First-principles data

O6Ra2TaY [Fm-3m] / r2SCANh / calculated electronic band gap: 4.9 eV
CuCdSCl [P2/m] / r2SCAN+rVV10 / calculated electronic band gap: 0.8 eV
Cl9Cs3V2 [P63/mmc] / r2SCAN+U / calculated electronic band gap: 1.5 eV
BaBi2MgZn [Pnma] / HSE06 / calculated electronic band gap: 0.6 eV
Cr2KNO2 [R-3m] / r2SCAN / calculated electronic band gap: 2.2 eV
F6HgSr2 [Immm] / HSE06 / calculated electronic band gap: 5.0 eV
CaO4U [R-3m] / HSE06 / calculated electronic band gap: 3.8 eV
BiClHgS2 [P21/m] / vdW-DF3-opt2 / calculated electronic band gap: 1.4 eV
Br6Ge3Sr [P3m1] / r2SCAN+rVV10 / calculated electronic band gap: 0.1 eV
Co3MoSb3Sc2 [P3m1] / PBE / calculated electronic band gap: 0.0 eV
P4Sr3 [Fdd2] / DD-r2SCANH with spin-orbit coupling / calculated electronic band gap: 1.7 eV
Ca4OCl6 [P63mc] / r2SCAN / calculated electronic band gap: 6.1 eV
PbRa2S5Sn2 [P-1], start: r²SCAN / GW (G₀W₀@r2SCAN) / calculated electronic band gap: 2.3 eV
Cs2KBiBr6 [P-3m1] / DD-RSH-CAM with spin-orbit coupling / calculated electronic band gap: 4.5 eV
Ag3Au5S4 [P1] / HSE06 / calculated electronic band gap: 0.5 eV
C4H6S4 [P-1] / r2SCAN+D4 / calculated electronic band gap: 0.8 eV